Computed values

1. Hf4 S10 Sn1 [#12], two-dimensional (2D) nanosheet, 1 layer: rev-vdW-DF2 ionization potential 6.62 eV
2. Br6 Cd1 In1 Tl1, (11-20)-oriented slab, about 10 Å thick, with I for the outermost Br: hybrid DFT (HSE06) ionization potential 7.14 eV
3. ZnGaAsS [R3m], (11-20) surface, 17.6 Å film: hybrid DFT (HSE06) ionization potential 5.68 eV
4. Ba1 Fe1 H8 Mg2(10-10) surface [#164], 3.9 Å film: hybrid DFT (HSE06) ionization potential 5.00 eV
5. HfSnGe2O8 [Imm2], (100) surface, 9.8 Å film: HISS ionization potential 8.84 eV
6. Mg2Ga2S5 [P-3m1], sheet, 2 layers: rVV10 ionization potential 5.70 eV
7. Ga1 In1 S2 Se1(010) surface [#8], 7.6 Å film: TM ionization potential 6.26 eV
8. Ga2Ti2O7 [P21/c], (010) surface, 9.8 Å film: HSEsol ionization potential 8.39 eV
9. Cd2SeTe [I-42d], (110) surface, 8.9 Å film: BLYP ionization potential 5.33 eV
10. As2 Au1 Ba2 Cu1(11-20) surface [#187], 6.6 Å film: r2SCAN+D3(BJ)-ATM+SOC ionization potential 3.49 eV
11. Al2O3 [P21/c], (010) surface, 6.0 Å film: rVV10 ionization potential 7.60 eV
12. Ag2 Ca3 F8(001) surface [#10], 9.6 Å film: DFT-LDA ionization potential 6.51 eV